Computed values

1. orthorhombic La-Th-Ni compound LaThNi2 (space group Pmmn), (0 0 1) slab, spin-unpolarized: r2SCAN+rVV10 vacuum work function 2.51 eV
2. trigonal BCl2NSr (space group P-3m1): r2SCAN+rVV10 theoretical min. direct gap 5.05 eV
3. Ca3Ni5In (space group Imma), (010) surface, another cut, no spin: r2SCAN surface energy σ 1.10 J/m²
4. Cd2GeO4 (space group Fddd): r2SCAN density ρ 6.46 g/cm³, energy relative to competing phases 7 meV atom⁻¹, atomisation energy per atom 4.04 eV atom⁻¹; vs observed: Cd2GeO4 (olivine, Pnma): density 6.4 g/cm³ (direct density measurement)
5. CsLu2In3 (space group I4/mmm), (001) surface: PBE surface energy σ 0.05 J/m²
6. rhombohedral cesium tin chloride (space group R3m): r2SCAN+rVV10 E_form -1.70 eV atom⁻¹
7. vacant triply coordinated oxygen site next to one Ta and one Y atom in HfO2 with Δμ(O) set to −2 eV: our DFT code (r2SCAN, Freysoldt) thermal depth of the first trapped electron 1.85 eV, optical depth of the first trapped electron 3.11 eV, effective correlation energy U_eff 0.325 eV, E_b 0.559 eV
8. orthorhombic ThRhGe (thorium rhodium germanide) (space group Cmcm): r2SCAN density ρ 10.56 g/cm³, atomisation energy per atom 6.07 eV atom⁻¹, D(E_F) 0.778 per eV per atom
9. Ba3GeO (space group Pnma), (001) surface: r2SCAN+rVV10 surface energy σ 0.62 J/m²
10. monoclinic AlH4I3Sr2 (space group Pc): r2SCAN+rVV10 volume per atom 26.9 A^3/atom
11. PbYCuS3 (space group Pnma): HSE06 theoretical min. direct gap 2.49 eV
12. monoclinic N2Na2O5 (space group C2): HSE06 theoretical bandgap energy 4.69 eV
13. 7e15 cm⁻³ doped 4H-BN of thickness 3.3 µm: Quantum ESPRESSO (PBE) V_BR 1740 V, field for an electron ionization rate of 10⁴ cm⁻¹ 8.97 MV/cm, E_th,h 7.05 eV
14. orthorhombic thallium(III) chloride (space group Pnnm), (1 0 3) slab: r2SCAN+rVV10 VBM depth below vacuum 8.30 eV
15. triclinic Al2Na2O10Si3 (space group P-1): an optimally tuned hybrid (PBE-based) theoretical optimally tuned hybrid-functional separation between the lowest direct gap and the fundamental gap 0.00 eV, optimally tuned short-range exact-exchange fraction 36.7 %, Wannier spread Ω of the orbital used for tuning 0.83 Å²
16. orthorhombic lutetium monogermanide (space group Cmcm), (0 0 1) slab: PBE vacuum work function 3.46 eV